Calculated properties

When Zn/h-BN free-standing monolayer with a pentagon-heptagon grain boundary, tilt angle 21.8°, homoelemental N-N bonds (one Zn atom) is calculated with r²SCAN+rVV10 (remark: not checked against measurements), the barrier to pass through the sheet from where it lands (from above) is 2.86 eV and the barrier to pass through the sheet from where it lands (from below) is 2.82 eV.

When Li (single atom) / free-standing pristine 1L 1T-PtSe2 is calculated with RPBE on r²SCAN+rVV10 geometries (remark: not checked against measurements), the barrier to pass through the sheet from where it lands is 1.61 eV.

We ran r²SCAN+rVV10 on single Ir atom on S-deficient freestanding monolayer 1T-HfS2, with a closest pair of S atoms removed from the top and bottom surfaces (remark: not checked against measurements; leaving the opening costs more) and found that its barrier to pass through the sheet from where it lands is 2.43 eV.

When single Pt atom on S-deficient freestanding monolayer 1T-PtS2, with a closest pair of S atoms removed from the top and bottom surfaces is calculated with HSE06+rVV10 on r²SCAN+rVV10 geometries (remark: not checked against measurements; the empty opening is metastable), the barrier to pass through the sheet from where it lands is 2.58 eV.

When Cu adatom on a free-standing 1H-MoSe2 monolayer containing a single top-layer Se vacancy is calculated with HSE06+rVV10 on r²SCAN+rVV10 geometries (remark: not checked against measurements), the barrier to pass through the sheet from where it lands (from above) is 3.50 eV and the barrier to pass through the sheet from where it lands (from below) is 2.19 eV.

We ran rev-vdW-DF2 on r²SCAN+rVV10 geometries on one Mo atom on an ideal, vacancy-free GaS ML membrane (freestanding) (remark: not checked against measurements; the top is a crossing of two electronic states; a trap on the path costs more to leave; the highest hop lies on one face, not in the crossing; assumes that the spin changes freely) and found that its barrier to pass through the sheet from where it lands is 0.16 eV.

We ran r²SCAN+rVV10 on single Bi atom on freestanding InSe monolayer with one Se vacancy in the top Se layer (remark: not checked against measurements; the path crosses beside the opening; may not be converged; from below, a trap on the path costs more to leave) and found that its barrier to pass through the sheet from where it lands (from above) is 3.38 eV and its barrier to pass through the sheet from where it lands (from below) is 1.04 eV.

We ran HSE06+rVV10 on r²SCAN+rVV10 geometries on Na/h-BN free-standing monolayer with a pentagon-heptagon grain boundary, tilt angle 21.8°, homoelemental N-N bonds (one Na atom) (remark: not checked against measurements) and found that its barrier to pass through the sheet from where it lands (from above) is 5.74 eV and its barrier to pass through the sheet from where it lands (from below) is 5.73 eV.

We ran HSE06+rVV10 on r²SCAN+rVV10 geometries on Cd/h-BN free-standing monolayer with a pentagon-heptagon grain boundary, tilt angle 21.8°, homoelemental B-B bonds (one Cd atom) (remark: not checked against measurements) and found that its barrier to pass through the sheet from where it lands (from above) is 7.65 eV and its barrier to pass through the sheet from where it lands (from below) is 7.65 eV.

When Mg (single atom) / free-standing pristine 1L 1T-HfS2 is calculated with rev-vdW-DF2 on r²SCAN+rVV10 geometries (remark: not checked against measurements; may not be converged), the barrier to pass through the sheet from where it lands is 3.68 eV.

We ran rev-vdW-DF2 on r²SCAN+rVV10 geometries on unsupported single-layer h-BN containing one N monovacancy (V_N) with a single B atom on it (the relaxed defect's two sides differ, and one is called the upper) (remark: r2SCAN+rVV10 missed the one such barrier measured; only between two bound sites, not for getting free; leaving the opening costs more; changing places with one of the sheet's atoms may be far easier; partly strain, at r2SCAN+rVV10's lattice constant) and found that its barrier to pass through the sheet from where it lands (from above) is 0.30 eV and its barrier to pass through the sheet from where it lands (from below) is 0.30 eV.

We ran RPBE on r²SCAN+rVV10 geometries on single tin atom on free-standing monolayer 1H-MoS2 with O in place of both S atoms of one column (remark: not checked against measurements; assumes that the spin changes freely) and found that its barrier to pass through the sheet from where it lands is 5.69 eV.

When one Na atom on free-standing graphene with a divacancy whose 4 rim atoms are replaced by O is calculated with rev-vdW-DF2 on r²SCAN+rVV10 geometries (remark: not checked against measurements), the barrier to pass through the sheet from where it lands is 0.99 eV.

When K adatom on a free-standing 1H-MoS2 monolayer containing a single top-layer S vacancy is calculated with RPBE on r²SCAN+rVV10 geometries (remark: not checked against measurements), the barrier to pass through the sheet from where it lands (from above) is 10.08 eV and the barrier to pass through the sheet from where it lands (from below) is 9.78 eV.

When one Na atom on free-standing monolayer 1H-TaS2 with O in place of one S of the upper face is calculated with r²SCAN+rVV10 on rev-vdW-DF2 geometries (remark: not checked against measurements; noisy, as this method makes the sheet falsely magnetic), the barrier to pass through the sheet from where it lands (from above) is 5.29 eV and the barrier to pass through the sheet from where it lands (from below) is 5.15 eV.

When isolated Sb atom on free-standing monolayer octahedral (1T) PtSe2 with one Pt site vacant is calculated with r²SCAN+rVV10 (remark: not checked against measurements; a trap on the path costs more to leave; from below, a trap on the path costs more to leave; the highest hop lies on one face, not in the crossing), the barrier to pass through the sheet from where it lands (from above) is 0.65 eV and the barrier to pass through the sheet from where it lands (from below) is 2.71 eV.

When Bi adatom on a free-standing 1H-MoTe2 monolayer containing a single top-layer Te vacancy is calculated with r²SCAN+rVV10 (remark: not checked against measurements), the barrier to pass through the sheet from where it lands (from above) is 5.75 eV and the barrier to pass through the sheet from where it lands (from below) is 2.49 eV.

We ran rev-vdW-DF2 on r²SCAN+rVV10 geometries on one W atom on free-standing pristine graphene, at 6% biaxial tension (remark: not checked against measurements; assumes that the spin changes freely) and found that its barrier to pass through the sheet from where it lands is 2.22 eV.

We ran rev-vdW-DF2 on r²SCAN+rVV10 geometries on one Zn atom on free-standing graphene with a divacancy (remark: not checked against measurements; a trap on the path costs more to leave) and found that its barrier to pass through the sheet from where it lands is 0.68 eV.

We ran HSE06+rVV10 on r²SCAN+rVV10 geometries on one Bi atom on a free-standing 1H-WSe2 sheet with an isolated W vacancy (remark: not checked against measurements; a trap on the path costs more to leave; from below, a trap on the path costs more to leave; assumes that the spin changes freely; leaving the opening costs more) and found that its barrier to pass through the sheet from where it lands (from above) is 1.30 eV and its barrier to pass through the sheet from where it lands (from below) is 1.30 eV.

When single niobium adatom on suspended monolayer WSe2 (1H polytype) without defects is calculated with rev-vdW-DF2 on r²SCAN+rVV10 geometries (remark: not checked against measurements; a trap on the path costs more to leave; assumes that the spin changes freely), the barrier to pass through the sheet from where it lands is 0.52 eV.

We ran r²SCAN+rVV10 on Al/1H-WS2 free-standing monolayer with two adjacent top-face S monovacancies (one Al atom) (remark: not checked against measurements; assumes that the spin changes freely) and found that its barrier to pass through the sheet from where it lands (from above) is 3.25 eV and its barrier to pass through the sheet from where it lands (from below) is 2.68 eV.

We ran RPBE on r²SCAN+rVV10 geometries on single Y atom on free-standing graphene with a six-atom vacancy (one ring removed) whose 6 edge atoms are each terminated by one H (remark: not checked against measurements) and found that its barrier to pass through the sheet from where it lands is 1.11 eV.

We ran HSE06+rVV10 on r²SCAN+rVV10 geometries on isolated Ru atom on defective free-standing ML 1T-SnS2 (one V_S, upper S sublayer) (remark: not checked against measurements; from below, a trap on the path costs more to leave) and found that its barrier to pass through the sheet from where it lands (from above) is 1.76 eV and its barrier to pass through the sheet from where it lands (from below) is 1.42 eV.